Computed values

DFT (PBEsol) run on aluminum (space group Fm3̄m), interstitial F at the 1/2⟨110⟩ edge dislocation, slip vector 1/2⟨110⟩ on (111), line sense along ⟨112⟩, one defect per 9.8 Å of dislocation length (remark: the same calculation in r2SCAN missed its lab check) finished: defect–dislocation binding energy, positive for attraction = 0.57 eV